Computed values

[r2SCAN on HSE06 geometries] wurtzite AlN in P6_3mc, P_{Al}, charge -3, spin 1/2, about C1 symmetry, nucleus: N with 3 Al at 1.79 to 1.80 Å, 2.65 Å from the atom with the most spin (remark: this charge is never the stable one): ¹⁴N nuclear quadrupole coupling constant = 0.18 MHz, atomic spin population (Voronoi partitioning) = 0.144 electrons
[r2SCAN on HSE06 geometries] beta-Si3N4, O_{N}, charge -2, spin 1/2, on the N site with 3 Si at a mean 1.74 Å, about C1 symmetry, nucleus: N with 3 Si at 1.73 to 1.78 Å, 1.78 Å from the atom with the most spin (remark: this charge is never the stable one): ¹⁴N nuclear quadrupole coupling constant = -2.10 MHz, atomic spin population (Voronoi partitioning) = 0.060 electrons
[r2SCAN on HSE06 geometries] wurtzite GaN in P6_3mc, V_{Ga}, charge -2, spin 1/2, about Cs symmetry, nucleus: N with 4 Ga at 1.94 to 1.96 Å, 2.97 Å from the atom with the most spin, mean of 2 alike: ¹⁴N nuclear quadrupole coupling constant = -0.06 MHz, atomic spin population (Voronoi partitioning) = 0.038 electrons